DFT-HSE06 run on AuTlS2 (space group P4/mbm), (100) face, 7.4-Å-thick slab finished: E_surf = 0.10 J/m²
r2SCAN+rVV10 run on LaVO4 (space group P4/nbm), (100) face, 8.6-Å-thick slab finished: E_surf = 0.70 J/m²
DFT-PBEsol run on PuRu (space group Pm-3m), (110) face, 11.7-Å-thick slab (remark: doubtful) finished: E_surf = 1.35 J/m²
SevenNet-0 (machine-learned potential) run on TaRuCoZn (space group F-43m), (110) face, 12.7-Å-thick slab finished: E_surf = 1.66 J/m²